Task: estimate the r2SCAN+U+rVV10 shifted to the HSE06 gap result for CsBe2MnCl8 (space group P-1).
Answer: zero-frequency electronic refractive index 2.08, electronic dielectric constant 4.31, n at 589 nm 1.63, long-wavelength birefringence 0.435, birefringence at 589 nm 0.116 and photon energy hν at the 1 per micron onset of direct absorption 1.33 eV

Task: estimate the r2SCAN meta-GGA result for Sc4AsS4 (space group I4/m).
Answer: spectral reflectance R(λ) at 450 nm 31 %, spectral reflectance R(λ) at 550 nm 31 %, spectral reflectance R(λ) at 633 nm 28 % and spectral reflectance R(λ) at 650 nm 28 %

Q: What does r2SCAN meta-GGA give for PdGaSn (space group F-43m) (remark: metallic, and in good metals electrons carry most of the heat)?
A: The K/μ is 3.96, the longitudinal acoustic velocity is 3.96 km s⁻¹, the transverse sound velocity is 1.72 km s⁻¹, the Debye velocity is 1.94 km s⁻¹, the characteristic Debye temperature Θ is 214 K and the minimal lattice thermal conductivity (k_min) is 0.56 W/(m K).

Task: estimate the r2SCAN+rVV10 result for BaGa2Se2S2 (space group Cccm).
Answer: m_e* (DOS) 0.42 mₑ, N_c at 300 K 6.9e+18 cm⁻³, splitting between the lowest and second-lowest conduction bands 0.85 eV, effective hole mass 0.83 mₑ, hole density-of-states effective mass 1.6 mₑ and effective density of states in the valence band at 300 K 4.9e+19 cm⁻³